{"formula": "dissociation of adsorbed BH3 into adsorbed BH2 and H on F-precovered Ru(0001) (11.8 F atoms per nm²)", "case": "simulation cell of 1.02 nm² in the surface plane", "xc": "rev-vdW-DF2", "remark": "this method missed its lab check on clean surfaces' barriers; the barrier may be too high, as the path starts above the reactants' lowest state; any barrier to entering the layer is left out", "energy of the transition state relative to the gas-phase reactant [eV]": -0.26}
{"formula": "breakdown of CHOH already adsorbed on Al/Sc-terminated Al3Sc(111) into CH* and OH*", "xc": "harmonic transition-state theory on optB88-vdW//rev-vdW-DF2", "remark": "the same calculation in rev-vdW-DF2 missed its lab check on barriers", "log10 of the forward rate constant in s⁻¹ (200 °C)": 10.4, "log10 of the forward rate constant in s⁻¹ (300 °C)": 10.9, "log10 of the forward rate constant in s⁻¹ (400 °C)": 11.3, "log10 of the backward rate constant in s⁻¹ (300 °C, per site at unit coverages)": -2.9}
{"formula": "antipolar orthorhombic (Pbca) ZrO2 doped with 9.38 cat.% Mn, charge-compensated by oxygen vacancies on 4.69% of the O sites", "case": "zero external stress, random alloy modelled by one Zr29Mn3O61 SQS", "xc": "HSE06 on r²SCAN+rVV10 geometries", "remark": "not checked against measurements; a more distorted form of the stress-free polar phase is lower", "energy relative to the polar Pca21 phase [meV per formula unit]": -12.9}
{"formula": "amorphous-phase AlOF", "case": "reaction Al* + 3 F* + HBr(g) → Al vacancy + AlF2Br(g) + HF(g) at a top Al atom (originally bonded to 4 F and 2 O), reconstructed surface, 1.39 nm² cell", "xc": "rev-vdW-DF2//r²SCAN+rVV10", "remark": "r2SCAN+rVV10 missed its lab check on which materials etch; one site of one small amorphous model", "overall reaction energy per atom removed [eV]": 4.91}
{"formula": "O vacancy decorated with NH near the interface of amorphous Al2O3 on amorphous InGaZnO4", "case": "0.2 Å into the a-InGaZnO4 from interface 1", "xc": "r²SCAN", "remark": "one site in one model; a lower structure may be missing; not checked against measurements", "binding energy (positive if bound) relative to a free NH radical (Fermi level at the CBM of amorphous InGaZnO4) [eV]": 4.01}
{"formula": "amorphous HfO2 with 6.7 OH per 100 Å² of surface", "case": "H2O adsorbed on a full inhibitor layer of ethanethiol (bound by EtSH + OH* → C2H5S* + H2O; 3.3 per nm²), lateral cell area: 1.19 nm²", "xc": "rev-vdW-DF2//r²SCAN+rVV10", "remark": "r2SCAN+rVV10 missed its lab check on layers' densities and losses; one patch of a glass that a learned potential made; the reference surface relaxed to a lower form", "molecular adsorption energy (negative if bound) [eV]": -0.59}
{"formula": "bare Mo(110)", "case": "reaction Mo(cht)(CO)3 → Mo(cht)(CO)2* + CO* (Mo(cht)(CO)3 = tricarbonyl(cycloheptatriene)molybdenum) at a full inhibitor layer of acetylacetone (enol) (bound by Hacac → C5H7O2* + ½ H2; 3.3 per nm²), 1.54 nm² cell, gas at 10 Pa", "xc": "transition-state theory on optB88-vdW//r²SCAN+rVV10", "remark": "not checked against measurements; from a constrained structure, not a true saddle; with estimated vibrations", "log10 of the rate constant of the reaction from the adsorbed state in s⁻¹ (250 °C)": -25.7}
{"formula": "gas-phase reaction SiCl3(NHEt) → SiCl3(NH2) + C2H4", "xc": "ωB97M(2)//PBE0-D3(BJ)", "remark": "not checked against measurements", "reaction enthalpy at 298 K [kJ/mol]": 73.3}